First-principles data

InGaZnO₄ (amorphous, low density, 5.24 g/cm³), Zn atom (with a share of the trapped electrons; neighbours O at 1.98, 1.99 and 2.02 Å; nearest metal In at 2.66 Å; 4.3 Å from the defect) at interstitial H (charge -1; as a hydroxyl; nearest metals Ga at 2.5 Å, In at 2.6 Å, In at 2.9 Å, Ga at 2.9 Å and In at 3.0 Å) by r2SCAN ΔSCF (remark: not checked against measurements; a learned potential made the glass; metals trap two of the electrons, and in HSE06 such forms are almost never as stable as charge +1; includes a lasting rearrangement of the glass; without the cell's charged background, about 0.2 eV higher per unit of positive charge) -> core-level Zn 2p binding-energy shift (relative to its element's mean in the defect-free film) 0.05 eV